Relaxed structures from a DFT study of Zn on Al's site at the Al core of the 30° Shockley partial in AlAs (F-43m)

They can include metastable forms and reference structures, such as a clean host or a free molecule. Learned potentials proposed many of the starting structures, and made any amorphous part.

The defect in the perfect supercell (Al287As288Zn, charge -1), relaxed in r2SCAN:
576
Lattice="20.8685 -19.675 0 20.8685 19.675 0 0 0 16.0646" pbc="T T T"
As 20.867 -17.217 0
Al 23.185 -16.396 0
As 16.23 -13.936 0
As 23.186 -13.937 0
Al 18.549 -13.117 0
Al 25.505 -13.116 0
As 11.593 -10.656 0
As 18.549 -10.657 0
As 25.505 -10.658 0
Al 13.912 -9.837 0
Al 20.869 -9.837 0
As 13.912 -7.377 0
As 20.868 -7.378 0
As 27.819 -7.378 0.005
Al 9.274 -6.557 0
Al 16.231 -6.557 0
Al 23.189 -6.559 0
As 9.274 -4.098 0
As 16.232 -4.098 0
As 23.19 -4.1 0
Al 4.634 -3.279 0
Al 11.593 -3.277 0
Al 18.551 -3.279 0
As 4.636 -0.82 0
As 11.593 -0.818 0
As 18.551 -0.82 0
As 25.509 -0.822 0
As 32.459 -0.815 0.005
As 39.416 -0.823 -0.001
Al 6.954 0.002 0
Al 13.912 0.004 0
Al 20.871 0 -0.001
As 6.956 2.46 0
As 13.912 2.461 0
As 20.87 2.459 -0.001
As 27.826 2.457 0
As 34.78 2.46 0
Al 9.275 3.284 0
Al 16.232 3.283 -0.001
Al 23.189 3.278 -0.001
Al 30.145 3.278 0
Al 37.098 3.278 0
As 9.277 5.74 -0.001
As 16.23 5.739 -0.001
As 23.188 5.738 0
As 30.143 5.739 0
Al 18.547 6.562 0
Al 25.506 6.558 0
Al 32.462 6.558 0
As 18.547 9.019 -0.001
As 25.506 9.017 0
Al 20.863 9.838 0
Al 27.823 9.838 0
Al 13.918 9.869 0.008
As 20.867 12.297 -0.001
As 27.824 12.298 0
Al 16.203 13.1 0.008
Al 23.183 13.116 0
As 23.185 15.576 0
Al 18.535 16.388 -0.002
Al 20.863 19.672 0
Al 19.706 -16.397 2.008
As 19.708 -13.937 2.008
As 26.666 -13.935 2.008
Al 15.071 -13.117 2.008
Al 22.027 -13.117 2.008
As 15.071 -10.656 2.008
As 22.027 -10.658 2.008
As 28.987 -10.655 2.006
Al 10.434 -9.837 2.008
Al 17.39 -9.837 2.008
Al 24.347 -9.838 2.008
As 10.434 -7.377 2.008
As 17.39 -7.377 2.008
As 24.343 -7.378 2.01
As 31.308 -7.373 2
Al 12.752 -6.557 2.008
Al 19.71 -6.558 2.008
Al 26.665 -6.561 2.007
Al 33.644 -6.575 1.985
As 5.796 -4.098 2.008
As 12.753 -4.097 2.008
As 19.71 -4.099 2.008
As 26.669 -4.1 2.008
As 33.618 -4.106 2
Al 8.114 -3.277 2.008
Al 15.072 -3.277 2.008
Al 22.031 -3.28 2.007
Al 28.995 -3.287 1.999
Al 35.934 -3.29 1.999
As 1.158 -0.82 2.008
As 8.115 -0.819 2.008
As 15.072 -0.819 2.008
As 22.03 -0.821 2.007
As 28.986 -0.823 2.008
As 35.938 -0.824 2.006
Al 3.475 0 2.008
Al 10.434 0.003 2.008
Al 17.392 0.001 2.007
Al 24.351 -0.002 2.007
Al 31.305 0.001 2.007
Al 38.254 -0.005 2.006
As 3.477 2.46 2.008
As 10.434 2.461 2.008
As 17.391 2.459 2.007
As 24.348 2.458 2.007
As 31.302 2.462 2.01
As 38.257 2.457 2.008
Al 5.796 3.282 2.008
Al 12.753 3.285 2.008
Al 19.71 3.28 2.007
Al 26.668 3.277 2.007
Al 33.621 3.278 2.008
As 12.753 5.74 2.006
As 19.709 5.738 2.007
As 26.666 5.738 2.008
As 33.621 5.739 2.009
Al 8.118 6.564 2.006
Al 15.074 6.559 2.01
Al 22.027 6.559 2.008
Al 28.984 6.558 2.008
As 15.074 9.01 2.009
As 22.028 9.017 2.007
As 28.984 9.018 2.008
Al 10.442 9.846 1.999
Al 17.387 9.839 2.01
Al 24.345 9.837 2.008
As 17.398 12.297 2.01
As 24.347 12.297 2.007
Al 19.708 13.114 2.011
Al 26.664 13.117 2.008
As 19.707 15.575 2.006
Al 22.022 16.394 2.008
As 20.867 -17.216 4.016
Al 23.185 -16.396 4.016
As 16.23 -13.937 4.016
As 23.187 -13.936 4.016
Al 18.548 -13.117 4.016
Al 25.507 -13.115 4.016
As 11.593 -10.656 4.016
As 18.549 -10.657 4.016
As 25.507 -10.656 4.016
Al 13.911 -9.837 4.016
Al 20.868 -9.838 4.016
Al 27.829 -9.836 4.013
As 13.911 -7.377 4.016
As 20.867 -7.378 4.017
As 27.827 -7.377 4.015
Al 9.274 -6.557 4.016
Al 16.23 -6.557 4.016
Al 23.187 -6.559 4.017
Al 30.153 -6.563 4.007
As 9.274 -4.097 4.016
As 16.231 -4.098 4.016
As 23.189 -4.099 4.016
As 30.146 -4.101 4.014
As 37.097 -4.102 4.013
Al 4.635 -3.278 4.016
Al 11.593 -3.277 4.016
Al 18.551 -3.279 4.016
Al 25.511 -3.282 4.015
Al 32.469 -3.288 4.007
As 4.636 -0.819 4.016
As 11.594 -0.818 4.016
As 18.551 -0.82 4.015
As 25.508 -0.821 4.016
As 32.462 -0.823 4.015
As 39.416 -0.822 4.015
Al 6.955 0.002 4.016
Al 13.913 0.003 4.016
Al 20.871 0 4.015
Al 27.829 -0.004 4.015
Al 34.78 -0.006 4.014
As 6.956 2.461 4.016
As 13.913 2.46 4.016
As 20.87 2.458 4.015
As 27.826 2.458 4.016
As 34.78 2.457 4.016
Al 9.275 3.284 4.016
Al 16.233 3.278 4.017
Al 23.189 3.278 4.016
Al 30.144 3.279 4.017
Al 37.098 3.276 4.016
As 9.276 5.741 4.015
As 16.234 5.734 4.018
As 23.188 5.738 4.015
As 30.143 5.74 4.017
Al 11.597 6.565 4.014
Al 18.55 6.559 4.017
Al 25.506 6.557 4.016
Al 32.462 6.558 4.016
As 11.595 9.021 4.013
As 18.552 9.016 4.016
As 25.507 9.017 4.016
Al 13.918 9.84 4.014
Al 20.868 9.837 4.017
Al 27.824 9.838 4.016
As 13.911 12.297 4.019
As 20.873 12.296 4.018
As 27.825 12.298 4.016
Al 16.23 13.11 4.014
Al 23.188 13.116 4.017
As 23.186 15.576 4.016
Al 18.544 16.39 4.015
Al 20.864 19.673 4.016
Al 19.706 -16.398 6.024
As 19.708 -13.937 6.024
As 26.666 -13.935 6.024
Al 15.07 -13.118 6.024
Al 22.027 -13.117 6.024
As 15.07 -10.657 6.024
As 22.028 -10.657 6.024
As 28.986 -10.655 6.024
Al 10.433 -9.836 6.024
Al 17.389 -9.837 6.024
Al 24.349 -9.837 6.024
As 10.434 -7.377 6.024
As 17.389 -7.378 6.024
As 24.348 -7.378 6.024
As 31.303 -7.376 6.024
Al 12.752 -6.557 6.024
Al 19.708 -6.558 6.024
Al 26.671 -6.56 6.024
Al 33.627 -6.563 6.024
As 5.796 -4.098 6.024
As 12.753 -4.098 6.024
As 19.71 -4.099 6.024
As 26.668 -4.1 6.024
As 33.62 -4.101 6.024
Al 8.114 -3.277 6.024
Al 15.072 -3.278 6.024
Al 22.03 -3.28 6.024
Al 28.992 -3.285 6.024
Al 35.939 -3.287 6.024
As 1.157 -0.82 6.024
As 8.115 -0.818 6.024
As 15.072 -0.819 6.024
As 22.029 -0.82 6.024
As 28.986 -0.823 6.024
As 35.938 -0.824 6.024
Al 3.475 0 6.024
Al 10.434 0.004 6.024
Al 17.392 -0.001 6.024
Al 24.35 -0.002 6.024
Al 31.306 -0.005 6.024
Al 38.255 -0.005 6.024
As 3.477 2.46 6.024
As 10.435 2.462 6.024
As 17.393 2.456 6.024
As 24.348 2.458 6.024
As 31.302 2.458 6.024
As 38.257 2.457 6.024
Al 5.796 3.282 6.024
Al 12.754 3.284 6.024
Al 19.711 3.278 6.024
Al 26.667 3.277 6.024
Al 33.621 3.276 6.024
As 12.754 5.74 6.024
As 19.711 5.736 6.024
As 26.665 5.738 6.024
As 33.621 5.738 6.024
Al 8.118 6.563 6.024
Al 15.074 6.56 6.024
Al 22.029 6.557 6.024
Al 28.983 6.56 6.024
As 15.073 9.016 6.024
As 22.03 9.016 6.024
As 28.983 9.02 6.024
Al 10.441 9.84 6.024
Al 17.391 9.837 6.024
Al 24.347 9.837 6.024
As 17.392 12.296 6.024
As 24.35 12.297 6.024
Al 19.708 13.114 6.024
Al 26.666 13.118 6.024
As 19.707 15.575 6.024
Al 22.024 16.394 6.024
As 20.867 -17.217 8.032
Al 23.185 -16.396 8.032
As 16.23 -13.937 8.032
As 23.187 -13.936 8.032
Al 18.548 -13.118 8.032
Al 25.507 -13.115 8.033
As 11.593 -10.656 8.032
As 18.549 -10.657 8.032
As 25.507 -10.656 8.032
Al 13.911 -9.837 8.032
Al 20.868 -9.838 8.032
Al 27.829 -9.836 8.034
As 13.911 -7.377 8.032
As 20.867 -7.378 8.031
As 27.827 -7.377 8.033
Al 9.274 -6.557 8.033
Al 16.23 -6.557 8.032
Al 23.187 -6.559 8.031
Al 30.153 -6.563 8.041
As 9.274 -4.097 8.032
As 16.231 -4.098 8.032
As 23.189 -4.099 8.032
As 30.146 -4.101 8.033
As 37.097 -4.102 8.034
Al 4.635 -3.279 8.032
Al 11.593 -3.277 8.032
Al 18.551 -3.279 8.033
Al 25.511 -3.282 8.033
Al 32.469 -3.288 8.041
As 4.636 -0.819 8.032
As 11.594 -0.818 8.032
As 18.551 -0.82 8.033
As 25.508 -0.821 8.032
As 32.462 -0.823 8.033
As 39.416 -0.822 8.033
Al 6.955 0.002 8.032
Al 13.913 0.003 8.032
Al 20.871 0 8.033
Al 27.829 -0.004 8.033
Al 34.78 -0.006 8.034
As 6.956 2.461 8.032
As 13.913 2.46 8.033
As 20.87 2.458 8.033
As 27.826 2.458 8.032
As 34.78 2.457 8.032
Al 9.275 3.284 8.033
Al 16.233 3.278 8.031
Al 23.189 3.278 8.033
Al 30.144 3.279 8.031
Al 37.097 3.276 8.033
As 9.276 5.741 8.033
As 16.234 5.734 8.031
As 23.188 5.738 8.033
As 30.143 5.74 8.031
Al 11.597 6.565 8.034
Al 18.55 6.558 8.032
Al 25.506 6.557 8.033
Al 32.462 6.558 8.032
As 11.595 9.021 8.034
As 18.552 9.016 8.032
As 25.506 9.017 8.033
Al 13.918 9.84 8.034
Al 20.868 9.837 8.032
Al 27.824 9.838 8.033
As 13.911 12.297 8.029
As 20.873 12.296 8.031
As 27.825 12.298 8.033
Al 16.23 13.11 8.034
Al 23.188 13.116 8.031
As 23.186 15.576 8.033
Al 18.544 16.39 8.034
Al 20.864 19.673 8.033
Al 19.706 -16.398 10.041
As 19.708 -13.937 10.04
As 26.666 -13.935 10.04
Al 15.071 -13.117 10.04
Al 22.027 -13.117 10.04
As 15.071 -10.657 10.04
As 22.027 -10.658 10.04
As 28.987 -10.654 10.042
Al 10.434 -9.837 10.04
Al 17.39 -9.837 10.04
Al 24.347 -9.838 10.04
As 10.434 -7.377 10.04
As 17.39 -7.377 10.04
As 24.343 -7.378 10.038
As 31.308 -7.373 10.048
Al 12.752 -6.557 10.04
Al 19.709 -6.558 10.04
Al 26.665 -6.561 10.04
As 5.796 -4.098 10.041
As 12.753 -4.097 10.04
As 19.71 -4.099 10.04
As 26.669 -4.1 10.04
As 33.618 -4.106 10.048
Al 8.114 -3.277 10.04
Al 15.072 -3.277 10.04
Al 22.031 -3.28 10.041
Al 28.995 -3.287 10.049
Al 35.934 -3.29 10.049
As 1.158 -0.82 10.04
As 8.115 -0.819 10.04
As 15.072 -0.819 10.041
As 22.03 -0.821 10.041
As 28.986 -0.823 10.04
As 35.938 -0.825 10.042
Al 3.475 0 10.04
Al 10.434 0.003 10.04
Al 17.392 0.001 10.041
Al 24.351 -0.002 10.041
Al 31.305 0.001 10.04
Al 38.254 -0.005 10.042
As 3.477 2.46 10.04
As 10.434 2.461 10.04
As 17.391 2.459 10.041
As 24.348 2.458 10.041
As 31.302 2.462 10.038
As 38.257 2.457 10.04
Al 5.796 3.282 10.041
Al 12.753 3.284 10.041
Al 19.71 3.28 10.041
Al 26.668 3.277 10.041
Al 33.621 3.278 10.04
As 12.753 5.74 10.042
As 19.709 5.738 10.041
As 26.666 5.738 10.041
As 33.621 5.739 10.04
Al 8.118 6.564 10.042
Al 15.074 6.559 10.038
Al 22.027 6.559 10.041
Al 28.984 6.558 10.04
As 15.074 9.009 10.039
As 22.028 9.017 10.041
As 28.984 9.019 10.04
Al 10.442 9.846 10.049
Al 17.387 9.839 10.038
Al 24.345 9.837 10.041
As 17.398 12.297 10.039
As 24.347 12.297 10.041
Al 19.708 13.114 10.038
Al 26.664 13.117 10.041
As 19.707 15.575 10.042
Al 22.022 16.394 10.041
Al 33.644 -6.575 10.062
As 20.867 -17.217 12.048
Al 23.185 -16.396 12.048
As 16.23 -13.936 12.048
As 23.186 -13.937 12.048
Al 18.549 -13.117 12.048
Al 25.505 -13.116 12.048
As 11.593 -10.656 12.048
As 18.549 -10.657 12.048
As 25.505 -10.658 12.048
Al 13.912 -9.837 12.048
Al 20.869 -9.837 12.048
As 13.912 -7.377 12.048
As 20.868 -7.378 12.048
As 27.819 -7.377 12.043
Al 9.274 -6.557 12.048
Al 16.231 -6.557 12.048
Al 23.189 -6.56 12.048
As 9.274 -4.098 12.048
As 16.231 -4.098 12.048
As 23.19 -4.1 12.048
As 30.153 -4.106 12.049
Al 4.634 -3.279 12.049
Al 11.593 -3.277 12.048
Al 18.551 -3.279 12.048
Al 25.512 -3.283 12.049
As 4.636 -0.819 12.048
As 11.593 -0.818 12.048
As 18.551 -0.82 12.049
As 25.509 -0.822 12.048
As 32.459 -0.816 12.043
As 39.416 -0.823 12.049
Al 6.954 0.002 12.048
Al 13.912 0.004 12.049
Al 20.871 0 12.049
Al 27.831 -0.005 12.05
As 6.956 2.46 12.048
As 13.912 2.461 12.049
As 20.87 2.459 12.049
As 27.826 2.457 12.048
As 34.78 2.46 12.048
Al 9.275 3.284 12.048
Al 16.232 3.283 12.049
Al 23.189 3.278 12.049
Al 30.145 3.278 12.048
Al 37.098 3.278 12.049
As 9.277 5.74 12.049
As 16.23 5.739 12.05
As 23.188 5.738 12.049
As 30.143 5.739 12.048
Al 11.595 6.574 12.05
Al 18.547 6.562 12.048
Al 25.506 6.558 12.049
Al 32.462 6.558 12.048
As 18.547 9.019 12.049
As 25.506 9.017 12.049
Al 20.863 9.838 12.048
Al 27.823 9.838 12.049
Al 13.918 9.869 12.04
As 20.867 12.297 12.05
As 27.824 12.298 12.049
Al 16.202 13.1 12.04
Al 23.183 13.116 12.049
As 23.185 15.576 12.049
Al 18.535 16.388 12.05
Al 20.863 19.672 12.048
Al 27.826 -9.835 12.052
Al 30.152 -6.575 12.076
As 37.093 -4.106 12.055
Al 32.48 -3.283 12.076
Al 34.778 -0.003 12.052
As 11.598 9.025 12.055
As 13.909 12.298 12.054
Al 19.708 -16.395 14.056
As 19.709 -13.935 14.056
As 26.662 -13.94 14.056
Al 15.071 -13.117 14.056
Al 22.028 -13.116 14.056
As 15.071 -10.656 14.056
As 22.027 -10.657 14.056
As 28.981 -10.665 14.056
Al 10.434 -9.837 14.056
Al 17.39 -9.837 14.056
Al 24.348 -9.837 14.056
Al 31.294 -9.805 14.056
As 10.434 -7.377 14.056
As 17.39 -7.377 14.056
As 24.346 -7.378 14.056
As 31.308 -7.376 14.056
Al 12.752 -6.557 14.056
Al 19.71 -6.558 14.056
Al 26.67 -6.563 14.056
Zn 33.622 -6.559 14.057
As 5.796 -4.098 14.057
As 12.753 -4.097 14.056
As 19.71 -4.099 14.056
As 26.67 -4.102 14.056
As 33.621 -4.106 14.056
Al 8.114 -3.277 14.056
Al 15.072 -3.277 14.056
Al 22.031 -3.28 14.056
Al 28.997 -3.289 14.056
Al 35.907 -3.283 14.056
As 1.157 -0.822 14.056
As 8.115 -0.818 14.056
As 15.072 -0.818 14.056
As 22.03 -0.821 14.056
As 28.988 -0.824 14.056
As 35.946 -0.816 14.056
Al 3.474 -0.001 14.056
Al 10.433 0.004 14.056
Al 17.392 0.002 14.056
Al 24.351 -0.003 14.056
Al 31.309 -0.003 14.056
Al 38.256 0.001 14.056
As 3.475 2.458 14.056
As 10.435 2.461 14.056
As 17.391 2.459 14.056
As 24.349 2.458 14.056
As 31.302 2.46 14.056
As 38.26 2.462 14.056
Al 5.794 3.279 14.056
Al 12.753 3.287 14.056
Al 19.71 3.281 14.056
Al 26.668 3.277 14.056
Al 33.621 3.278 14.056
As 12.753 5.742 14.056
As 19.709 5.739 14.056
As 26.666 5.738 14.056
As 33.621 5.739 14.056
Al 8.112 6.559 14.056
Al 15.07 6.572 14.056
Al 22.026 6.559 14.056
Al 28.984 6.558 14.056
As 15.065 9.024 14.056
As 22.027 9.018 14.056
As 28.984 9.018 14.056
Al 17.379 9.845 14.056
Al 24.344 9.837 14.057
As 17.381 12.301 14.056
As 24.346 12.297 14.057
Al 19.695 13.113 14.056
Al 26.663 13.117 14.057
As 19.705 15.574 14.056
Al 22.02 16.393 14.056
Al 30.151 -6.575 16.036
Al 32.48 -3.282 16.036
Al 27.826 -9.835 16.061
As 30.153 -4.106 16.063
As 37.093 -4.106 16.058
Al 25.513 -3.283 16.063
Al 27.831 -0.005 16.063
Al 34.778 -0.003 16.061
Al 11.595 6.573 16.063
As 11.598 9.025 16.058
As 13.91 12.298 16.058
